{"compound": "lithium tetraselenophosphate (Li3PSe4)", "space_group": "Pmn21, No. 31", "system": "start: r²SCAN", "method": "G0W0 from r2SCAN", "minimum direct G0W0 band gap (r2SCAN starting point) [eV]": 3.86, "energy of the minimum direct gap above Eg in r²SCAN-based G₀W₀ [eV]": 0.09}